{"compound": "tetragonal TaSiSe", "space_group": "P4/nmm", "method": "r2SCAN+rVV10", "absorption of a small sphere in water (400 to 700 nm) [μm²/μm³]": 10, "absorption of a small sphere in water (700 to 1350 nm) [μm²/μm³]": 7.4}
{"compound": "Ba2ScAsO6", "space_group": "Fm-3m", "method": "DFT-r2SCAN", "distance to the next valence band [eV]": 0.00}
{"compound": "monoclinic AlCuPd₄", "space_group": "C2/m", "method": "DFT-r2SCAN", "nearest neighbours (Pd–Al) [Å]": 2.55, "nearest neighbours (Pd–Cu) [Å]": 2.57}
{"compound": "triclinic C₈H₂₄La₂O₂₀P₄", "space_group": "P1̄", "method": "r2SCAN+rVV10", "electron mass (at 14° from a) [m_e]": 6.5, "electron mass (at 10° from the normal to the ac plane) [m_e]": 11, "electron mass (at 10° from c) [m_e]": 13}
{"compound": "rhombohedral Ga₂RaBr₆", "space_group": "R3", "method": "r2SCAN+rVV10", "electron effective mass [m_e]": 1.30}
{"compound": "Ca2CuF6", "space_group": "P42/mnm", "method": "r2SCAN+U", "quadrupole coupling size (Cu) [MHz]": 163, "highest NQR line (Cu) [MHz]": 82.1}
{"compound": "monoclinic UCr₂K₂Se₆", "space_group": "C2/m", "method": "r2SCAN+rVV10", "sizes of spin moments (with spin-orbit coupling, Cr) [μB]": 2.99, "sizes of spin moments (with spin-orbit coupling, U) [μB]": 1.84, "net spin moment (with spin-orbit coupling) [μB per formula unit]": 7.89}
{"compound": "Pu2HCl3", "space_group": "C2/m", "method": "r2SCAN+U", "states at the Fermi level [per eV per atom]": 0.72}
{"compound": "monoclinic Ca₂C₂At", "space_group": "C2/c", "method": "DFT-r2SCAN", "field gradient Vzz (At) [×10²¹ V/m²]": 25.3, "field gradient's asymmetry (At)": 0.20}
{"compound": "Y5UN6", "space_group": "C2/m", "method": "DFT-r2SCAN", "volume [Å³/atom]": 14.5}
{"compound": "YScSn2", "space_group": "Pmc21", "method": "DFT-r2SCAN", "plasma frequency [eV]": 3.31, "rms Fermi velocity [×10⁵ m/s]": 4.77, "resistivity times mean free path [×10⁻¹⁶ Ω m²]": 21.7, "lowest plasma frequency [eV]": 1.82, "highest plasma frequency [eV]": 4.93, "resistivity times mean free path along best axis [×10⁻¹⁶ Ω m²]": 9.73}
{"compound": "monoclinic C₁₃H₂₂O₃", "space_group": "P2₁", "method": "r2SCAN+rVV10", "distance to the next valence band [eV]": 0.00}